[HSE] V_O in an a-Al2O3 stack with Mo(110) electrodes on both sides and 6.2 excess O/nm², 7.5 Å from the electrode's outer plane at interface 2, in the amorphous Al2O3, at a site bonded to 3 Al, 8.9×10¹³ per cm² (remark: one site in one model): defect charge state q at the Fermi level of the electrode = 2 e, number of electrons the electrode gains from the defect, from Bader analysis = 0.99, minimum Al–Al separation across the vacancy = 3.14 Å
[HSE] interstitial H in a stack of amorphous HfO2 between Ti3AlC(001) electrodes, 9.2 Å from the electrode's outer plane at interface 1, in the amorphous HfO2, 7.2×10¹³ per cm² (remark: one site in one model; run without spin): defect charge state q at the Fermi level of the electrode = -1 e, number of electrons the electrode gains from the defect, from Bader analysis = -0.10, nearest-neighbour distance of the H atom (H–Hf) = 2.03 Å, hydrogen Bader charge = -0.60 e